{"compound": "Hf8Pd3Zn", "space_group": "P4/mmm", "method": "r²SCAN", "reflectance at a wavelength of 450 nm [%]": 56, "reflectance at a wavelength of 550 nm [%]": 52, "reflectance at a wavelength of 633 nm [%]": 59, "reflectance at a wavelength of 650 nm [%]": 59}